Calculated properties

The reaction Ru(cymene)(chd·H)* + H2 → RuH(cymene)* + chd·H2 on amorphous SiO2 with 4.1 OH·nm⁻² following the surface reaction O-H* + Ru(cymene)(chd) → O-Ru(cymene)(chd·H)* (1.45 nm² cell) was studied in ωB97M-V//r²SCAN+rVV10 (remark: not checked against measurements; a structure isn't fully relaxed; one patch of a glass that a learned potential made; the precursor's own reaction is doubtful; the slab has a lower form), where its adsorbed-product state energy with respect to the isolated reactants equals 0.96 eV, its reaction energy from the separated reactants to the separated products equals 0.83 eV and its energy required to desorb the gaseous product equals -0.13 eV.

Within optB88-vdW//r²SCAN+rVV10, the reaction Hf(NMe2)4 → C8H23HfN4* + H* (by C-H scission, on the surface's metal atoms; Hf(NMe2)4 = tetrakis(dimethylamido)hafnium) on bare cubic-phase TaN(100) with a distortion (1.54 nm² cell) (remark: not checked against measurements; a structure isn't fully relaxed; its electronic state is in doubt; the ideal slab's distortion is peculiar to this cell) is found to have a ΔE_rxn (separated reactants → adsorbed products, surface annealed) of -4.10 eV.

The reaction Si-H* + Ru(EtCp)2 → Si-Ru(EtCp)* + EtCpH (Ru(EtCp)2 = bis(ethylcyclopentadienyl)ruthenium) on β-phase Si3N4 (0001) facet with areal densities [Si-H] = 6.0 nm⁻² and [NH] = 6.0 nm⁻² (1.50 nm² cell) was studied in rev-vdW-DF2//r²SCAN+rVV10 (remark: not checked against measurements), where its adsorbed-product state energy with respect to the isolated reactants equals 1.42 eV, its reaction energy from the separated reactants to the separated products equals 1.88 eV and its energy required to desorb the gaseous product equals 0.46 eV.

Within rev-vdW-DF2//r²SCAN+rVV10, the reaction Mn(EtCp)2 → Mn(EtCp)* + EtCp* (Mn(EtCp)2 = bis(ethylcyclopentadienyl)manganese) on Ru(0001) (clean surface) (1.01 nm² cell) (remark: not checked against measurements; the gas's spin state is unsure) is found to have an adsorbed-product state energy with respect to the isolated reactants of -5.13 eV.

Within ωB97M-V//r²SCAN+rVV10, the reaction SiHCl3 → SiHCl2* + Cl* (with one of the surface's OH pulled off it and onto the Si, so that the unit has no bond to the surface) on amorphous Al2O3 with 7.2 OH per nm² (1.11 nm² cell) (remark: not checked against measurements; a product has no bond to the surface, and might desorb; one patch of a glass that a learned potential made; other bonds change too; the slab has a lower form) is found to have an adsorbed-product state energy with respect to the isolated reactants of -1.23 eV.

The reaction C2H5O* + H2O → EtOH + OH* at a full inhibitor layer of ethanol (bound by EtOH + OH* → C2H5O* + H2O; 4.5 per nm²) on monoclinic ZrO2(-111), hydroxylated (4.5 bridging OH per nm²) (1.33 nm² cell) was studied in ωB97M-V//r²SCAN+rVV10 (remark: r2SCAN+rVV10 missed its lab check on layers' densities and losses), where its adsorbed-product state energy with respect to the isolated reactants equals -0.27 eV.

Within rev-vdW-DF2//r²SCAN+rVV10, the reaction B2H6 → B2H5* + H* (opening one of the surface's Si-Ge bonds) on H-terminated Si0.5Ge0.5(100)-(2×1) (one H per dimer atom) (1.22 nm² cell) (remark: not checked against measurements; one random arrangement of the alloy) is found to have an adsorbed-product state energy with respect to the isolated reactants of 0.05 eV.

The reaction O-H* + MoCl5 → O-MoCl4* + HCl at a full inhibitor layer of pyridine (bound by pyridine → C5H4N* + H*; 2.0 per nm²), less one molecule per cell, on amorphous MoO3 surface bearing 4.1 OH groups per square nanometer, a model of the native oxide on Mo metal (1.46 nm² cell) was studied in rev-vdW-DF2//r²SCAN+rVV10 (remark: not checked against measurements; a structure isn't fully relaxed; its electronic state is in doubt; one patch of a glass that a learned potential made), where its adsorbed-product state energy with respect to the isolated reactants equals -1.24 eV.

Within HSE06-D3(BJ)//r²SCAN+rVV10, the reaction [C6H5O3P]H* + Hf(NMe2)4 → [C6H5O3P]Hf(NMe2)3* + HNMe2 (Hf(NMe2)4 = tetrakis(dimethylamido)hafnium) at a full inhibitor layer of phenylphosphonic acid (bound by PhPO3H2 + OH* → PC6H5O3* + H* + H2O; 3.3 per nm²), less one molecule per cell, on amorphous HfO2 with 6.7 OH per nm² (1.19 nm² cell) (remark: not checked against measurements; one patch of a glass that a learned potential made; the reference layer relaxed to a lower form) is found to have an adsorbed-product state energy with respect to the isolated reactants of -2.04 eV and a reaction energy from the separated reactants to the separated products of -1.99 eV.

The reaction Si-H* + RuCp2 → Si-Ru(C5H5)* + CpH (RuCp2 = bis(cyclopentadienyl)ruthenium) on dimerized Si(100)-(2×1) slab bearing one NH2 per dimer along one side of the row and one H per dimer along the other (1.18 nm² cell) was studied in optB88-vdW//r²SCAN+rVV10 (remark: not checked against measurements), where its adsorbed-product state energy with respect to the isolated reactants equals 1.14 eV, its reaction energy from the separated reactants to the separated products equals 1.57 eV, its overall reaction energy, separated reactants to separated products (annealed surface) equals 1.46 eV and its energy required to desorb the gaseous product equals 0.43 eV.

The reaction Ir(MeCp)(chd) → Ir(MeCp)* + chd* (Ir(MeCp)(chd) = (1,3-cyclohexadiene)(methylcyclopentadienyl)iridium) on bare Cu(111) (0.88 nm² cell) was studied in rev-vdW-DF2//r²SCAN+rVV10 (remark: not checked against measurements), where its adsorbed-product state energy with respect to the isolated reactants equals -0.71 eV.

The reaction MoO2Cl2 → MoOCl2* + O* at a full inhibitor layer of (dimethylamino)trimethylsilane (bound by SiMe3(NMe2) → SiC5H14N* + ½ H2; 0.9 per nm²) on pristine NiSi(010) in the Pnma setting, where b is the smallest lattice parameter (1.13 nm² cell) was studied in r²SCAN+rVV10 (remark: not checked against measurements; the slab has a lower form), where its adsorbed-product state energy with respect to the isolated reactants equals -3.19 eV.

Within rev-vdW-DF2//r²SCAN+rVV10, the reaction Ru(tmm)(CO)3 → Ru(tmm)(CO)2* + CO (Ru(tmm)(CO)3 = tricarbonyl(trimethylenemethane)ruthenium) on (3 OH + 1 H2O) per 4 top Ga atoms on GaN(0001) (1.05 nm² cell) (remark: not checked against measurements; the polar slab has an unscreened field; the slab has a lower form) is found to have an adsorbed-product state energy with respect to the isolated reactants of 0.97 eV, a reaction energy from the separated reactants to the separated products of 1.10 eV and an energy required to desorb the gaseous product of 0.13 eV.

Within rev-vdW-DF2//r²SCAN+rVV10, the reaction MoCl5 → MoCl4* + Cl* at a full inhibitor layer of 1,2-ethanedithiol (bound by ethanedithiol → C2H5S2* + ½ H2; 3.4 per nm²), less one molecule per cell, on W(110) (clean surface) (1.48 nm² cell) (remark: not checked against measurements; other bonds change too; the inhibitors move aside, over an unknown barrier) is found to have an adsorbed-product state energy with respect to the isolated reactants of -5.56 eV.

The reaction [C5H7O2]* + CoCp(CO)2 → [C5H7O2]Co(C5H5)(CO)* + CO (CoCp(CO)2 = dicarbonyl(cyclopentadienyl)cobalt) at a full inhibitor layer of acetylacetone (enol) (bound by Hacac → C5H7O2* + ½ H2; 2.7 per nm²), less one molecule per cell, on Co(0001) (clean surface) (1.47 nm² cell) was studied in rev-vdW-DF2//r²SCAN+rVV10 (remark: not checked against measurements), where its adsorbed-product state energy with respect to the isolated reactants equals -1.08 eV and its reaction energy from the separated reactants to the separated products equals 0.16 eV.

Within rev-vdW-DF2//r²SCAN+rVV10, the reaction C4H9S* + H2 → BuSH + H* at a full inhibitor layer of butanethiol (bound by BuSH → C4H9S* + H*; 5.1 per nm²) on bare (001) face of TiSi2 in the C54 structure (Strukturbericht notation) (1.57 nm² cell) (remark: r2SCAN+rVV10 missed its lab check on layers' densities and losses; the slab has a lower form) is found to have an adsorbed-product state energy with respect to the isolated reactants of 0.43 eV, a reaction energy from the separated reactants to the separated products of 1.86 eV and an energy required to desorb the gaseous product of 1.42 eV.

The reaction O-H* + Hf(OtBu)4 → O-Hf(OtBu)3* + tBuOH (Hf(OtBu)4 = tetrakis(tert-butoxo)hafnium) on 4H-SiC(0001) surface with one OH group bonded to each topmost Si (1.80 nm² cell) was studied in ωB97M-V//r²SCAN+rVV10 (remark: not checked against measurements; on the hexagonally stacked one of this polytype's two terraces), where its reaction energy from the separated reactants to the separated products equals -1.71 eV.

The reaction Si(OH)(OtBu)3 → Si(OtBu)3* + OH* (Si(OH)(OtBu)3 = tris(tert-butoxy)(hydroxy)silane) at a full inhibitor layer of (dimethylamino)trimethylsilane (bound by SiMe3(NMe2) → SiC5H14N* + ½ H2; 2.0 per nm²) on Mo(110) (clean surface) (1.54 nm² cell) was studied in r²SCAN+rVV10 (remark: not checked against measurements; a product has no bond to the surface, and might desorb; other bonds change too; the inhibitors move aside, over an unknown barrier), where its adsorbed-product state energy with respect to the isolated reactants equals -1.32 eV.

Within rev-vdW-DF2//r²SCAN+rVV10, the reaction [C4H9O3P]* + HfCl4 → Cl* + [C4H9O3P]HfCl3* at a full inhibitor layer of butylphosphonic acid (bound by BuPO3H2 → PC4H10O3* + H*; 2.8 per nm²), less one molecule per cell, on wz-CoO(0001) with 5.7 bridging OH nm⁻², as a model of the native oxide on cobalt (1.40 nm² cell) (remark: not checked against measurements; this method nearly closes the oxide's gap) is found to have an adsorbed-product state energy with respect to the isolated reactants of -1.88 eV.

The reaction Mo(MeCp)(CO)2(NO) → O* + C8H7MoNO2* (Mo(MeCp)(CO)2(NO) = dicarbonyl(methylcyclopentadienyl)(nitrosyl)molybdenum) at a full inhibitor layer of aniline (bound by aniline → C6H6N* + ½ H2; 4.5 per nm²), less one molecule per cell, on pristine TiN(100) (1.78 nm² cell) was studied in r²SCAN+rVV10 (remark: not checked against measurements; other bonds change too), where its adsorbed-product state energy with respect to the isolated reactants equals -3.51 eV.